## trigonal NiCrF<sub>6</sub> in No. 163
r2SCAN+U results
density: 4.14 g/cm³

## orthorhombic Li<sub>5</sub>Cr<sub>3</sub>O<sub>8</sub> in No. 22
r²SCAN results
lead of parallel spins over the best other order: 21 meV per magnetic atom

## hexagonal Nb<sub>2</sub>Fe<sub>3</sub>Si in No. 194
r²SCAN results
net magnetic moment: 0.00 μB/atom

## monoclinic Li<sub>3</sub>Fe<sub>2</sub>V<sub>3</sub>O<sub>8</sub> in No. 12
r2SCAN+U results
formation energy: -2.20 eV/atom

## orthorhombic CaSmCrO<sub>4</sub> in No. 36
r2SCAN+U results
density: 5.92 g/cm³
energy above competing phases: 44 meV/atom

## MnVO3F in Cc
r2SCAN+U results
volume: 11.1 Å³/atom

## orthorhombic YOCl in No. 59
HSE results
computed band gap: 6.51 eV

## monoclinic BaPb<sub>2</sub>O<sub>3</sub> in No. 8
HSE results
computed least direct gap: 2.20 eV